Simulation summary

Calculations on ZrTa2C (Cmmm) with DFT-r2SCAN yield an electronic DOS in a window of about ±0.2 eV centered on the Fermi energy of 0.517 states/eV per atom and a ⟨v_F⟩ of 4.137 10⁵ m/s. With HSE06+D3, we obtain for a sheet of BiSeBr (P63mc) (4 layers) (remark: doubtful) an ionisation energy of 7.02 eV. With DFT (LDA), we obtain for the (010) surface of Ti6RuCu5 intermetallic (Cmm2, #35) (19.6 Å thick layer) a work function Φ of 4.06 eV. Calculations on a neutral manganese antisite on the palladium site (MnPd) (site 2 of 5) in HfMnPd14 intermetallic (P4/mmm, #123) (periodic cell with 32 atoms) with SOGGA yield an electronic DOS in a window of about ±0.4 eV centered on the Fermi energy of 1.172 states/eV per atom, a DOS spin polarization near E_F of 2.38 %, a net magnetic moment of the simulation cell (spin only) of 8.989 μ_B and a maximum spin magnetic moment on a single atom of 3.816 μ_B. Calculations on Ag12AlSn3 intermetallic (P4/mmm, #123) with DFT-r2SCAN (remark: doubtful: the k-mesh, or the interpolation on it, may be too coarse) yield a cell length a of 4.181 Å and a lattice parameter c of 16.73 Å. Calculations on the (100) surface of HfGeO4 (P4/nbm, #125) (10.2 Å thick layer) with TASK yield a theoretical direct band gap of 5.324 eV. Calculations on Ca2Zn7Cu5Ge4 (calcium zinc copper germanide) (Fmm2, #42) with DFT-r2SCAN yield a ΔH_f of -0.21 eV/atom. With optPBE-vdW, we obtain for a (100)-oriented slab of Ba2TaAs3 (barium tantalum arsenide) (~13 Å thick, indexed on the ordered crystal's axes, outermost As replaced by Bi) a work function Φ of 2.92 eV.